{"compound": "La2AlN3", "space_group": "C2/c", "method": "r2SCAN meta-GGA", "11 component of the elastic stiffness tensor in Voigt notation [GPa]": 201, "12 component of the elastic stiffness tensor in Voigt notation [GPa]": 70.9, "13 component of the elastic stiffness tensor in Voigt notation [GPa]": 82.1, "22 component of the elastic stiffness tensor in Voigt notation [GPa]": 246, "23 component of the elastic stiffness tensor in Voigt notation [GPa]": 102, "33 component of the elastic stiffness tensor in Voigt notation [GPa]": 282}
{"compound": "Rh2IrGa8", "space_group": "C2/m", "method": "r2SCAN meta-GGA", "44 component of the elastic stiffness tensor in Voigt notation [GPa]": 59.4, "55 component of the elastic stiffness tensor in Voigt notation [GPa]": 51.4, "66 component of the elastic stiffness tensor in Voigt notation [GPa]": 45.7, "15 component of the elastic stiffness tensor in Voigt notation [GPa]": -5.0, "25 component of the elastic stiffness tensor in Voigt notation [GPa]": -0.3, "35 component of the elastic stiffness tensor in Voigt notation [GPa]": -14.2}
{"compound": "Sr3Zn2Ge2", "space_group": "C2/m", "method": "r2SCAN meta-GGA", "46 component of the elastic stiffness tensor in Voigt notation [GPa]": 0.6}
{"compound": "CaAg6Al6", "space_group": "Immm", "method": "r2SCAN meta-GGA", "44 component of the elastic stiffness tensor in Voigt notation [GPa]": 32.8, "55 component of the elastic stiffness tensor in Voigt notation [GPa]": 36.0, "66 component of the elastic stiffness tensor in Voigt notation [GPa]": 35.7}
{"compound": "Sr2V3O9", "space_group": "Cc", "method": "r2SCAN+U", "44 component of the elastic stiffness tensor in Voigt notation [GPa]": 33.9, "55 component of the elastic stiffness tensor in Voigt notation [GPa]": 60.1, "66 component of the elastic stiffness tensor in Voigt notation [GPa]": 28.2, "15 component of the elastic stiffness tensor in Voigt notation [GPa]": -17.8, "25 component of the elastic stiffness tensor in Voigt notation [GPa]": 2.3, "35 component of the elastic stiffness tensor in Voigt notation [GPa]": -7.4}
{"compound": "HfPd2Au2", "space_group": "C2/m", "method": "r2SCAN meta-GGA", "44 component of the elastic stiffness tensor in Voigt notation [GPa]": 86.9, "55 component of the elastic stiffness tensor in Voigt notation [GPa]": 48.3, "66 component of the elastic stiffness tensor in Voigt notation [GPa]": 83.7, "15 component of the elastic stiffness tensor in Voigt notation [GPa]": 11.0, "25 component of the elastic stiffness tensor in Voigt notation [GPa]": 1.8, "35 component of the elastic stiffness tensor in Voigt notation [GPa]": -10.3}
{"compound": "UBi", "space_group": "R-3m", "method": "r2SCAN+rVV10", "11 component of the elastic stiffness tensor in Voigt notation [GPa]": 88.9, "12 component of the elastic stiffness tensor in Voigt notation [GPa]": 24.3, "13 component of the elastic stiffness tensor in Voigt notation [GPa]": 51.3, "33 component of the elastic stiffness tensor in Voigt notation [GPa]": 98.0, "44 component of the elastic stiffness tensor in Voigt notation [GPa]": 52.3, "14 component of the elastic stiffness tensor in Voigt notation [GPa]": -25.2}
{"compound": "Ti3CoAl2C", "space_group": "Fd-3m", "method": "r2SCAN meta-GGA", "11 component of the elastic stiffness tensor in Voigt notation [GPa]": 303, "12 component of the elastic stiffness tensor in Voigt notation [GPa]": 112, "44 component of the elastic stiffness tensor in Voigt notation [GPa]": 119}
{"compound": "SrAlF5", "space_group": "P21/c", "method": "r2SCAN meta-GGA", "44 component of the elastic stiffness tensor in Voigt notation [GPa]": 26.2, "55 component of the elastic stiffness tensor in Voigt notation [GPa]": 52.4, "66 component of the elastic stiffness tensor in Voigt notation [GPa]": 23.8, "15 component of the elastic stiffness tensor in Voigt notation [GPa]": -5.6, "25 component of the elastic stiffness tensor in Voigt notation [GPa]": -8.3, "35 component of the elastic stiffness tensor in Voigt notation [GPa]": -14.5}
{"compound": "MgS2O6F2", "space_group": "P-3", "method": "r2SCAN+rVV10", "11 component of the elastic stiffness tensor in Voigt notation [GPa]": 61.3, "12 component of the elastic stiffness tensor in Voigt notation [GPa]": -2.5, "13 component of the elastic stiffness tensor in Voigt notation [GPa]": 15.5, "33 component of the elastic stiffness tensor in Voigt notation [GPa]": 28.2, "44 component of the elastic stiffness tensor in Voigt notation [GPa]": 17.0, "14 component of the elastic stiffness tensor in Voigt notation [GPa]": -6.6}
{"compound": "Zn3Ga8", "space_group": "Pm-3m", "method": "r2SCAN meta-GGA", "11 component of the elastic stiffness tensor in Voigt notation [GPa]": 101, "12 component of the elastic stiffness tensor in Voigt notation [GPa]": 47.3, "44 component of the elastic stiffness tensor in Voigt notation [GPa]": 29.3}
{"compound": "La3In3Al", "space_group": "C2/m", "method": "r2SCAN meta-GGA", "11 component of the elastic stiffness tensor in Voigt notation [GPa]": 86.6, "12 component of the elastic stiffness tensor in Voigt notation [GPa]": 45.2, "13 component of the elastic stiffness tensor in Voigt notation [GPa]": 24.4, "22 component of the elastic stiffness tensor in Voigt notation [GPa]": 80.4, "23 component of the elastic stiffness tensor in Voigt notation [GPa]": 41.8, "33 component of the elastic stiffness tensor in Voigt notation [GPa]": 93.6}
{"compound": "Sn2H3CPO3Cl2", "space_group": "P-1", "method": "r2SCAN+rVV10", "24 component of the elastic stiffness tensor in Voigt notation [GPa]": 4.4, "25 component of the elastic stiffness tensor in Voigt notation [GPa]": -0.2, "26 component of the elastic stiffness tensor in Voigt notation [GPa]": 1.4, "34 component of the elastic stiffness tensor in Voigt notation [GPa]": -2.5, "35 component of the elastic stiffness tensor in Voigt notation [GPa]": 1.6, "36 component of the elastic stiffness tensor in Voigt notation [GPa]": 0.6}
{"compound": "ScHf2Fe4Si4", "space_group": "C2/m", "method": "r2SCAN meta-GGA", "46 component of the elastic stiffness tensor in Voigt notation [GPa]": -7.2}
{"compound": "YZr4Rh5", "space_group": "P4/mmm", "method": "r2SCAN meta-GGA", "11 component of the elastic stiffness tensor in Voigt notation [GPa]": 182, "12 component of the elastic stiffness tensor in Voigt notation [GPa]": 141, "13 component of the elastic stiffness tensor in Voigt notation [GPa]": 116, "33 component of the elastic stiffness tensor in Voigt notation [GPa]": 228, "44 component of the elastic stiffness tensor in Voigt notation [GPa]": 36.0, "66 component of the elastic stiffness tensor in Voigt notation [GPa]": 41.9}
{"compound": "Sr2CaAl2Ge2", "space_group": "Immm", "method": "r2SCAN meta-GGA", "11 component of the elastic stiffness tensor in Voigt notation [GPa]": 120, "12 component of the elastic stiffness tensor in Voigt notation [GPa]": 17.7, "13 component of the elastic stiffness tensor in Voigt notation [GPa]": 21.7, "22 component of the elastic stiffness tensor in Voigt notation [GPa]": 75.4, "23 component of the elastic stiffness tensor in Voigt notation [GPa]": 22.6, "33 component of the elastic stiffness tensor in Voigt notation [GPa]": 91.7}